Computed values

Al on Hf's site in a stack of monoclinic HfO2(001) between TiN(111) electrodes (7.5 Å from the electrode's outer plane at interface 2, in the monoclinic HfO2, at a site bonded to 7 O, 6.3×10¹³ per cm²) was studied in LAK (remark: one site in one model), where its number of Bader electrons that the electrode gains from the defect equals 0.10 and its Bader charge of the Al atom equals 2.60 e.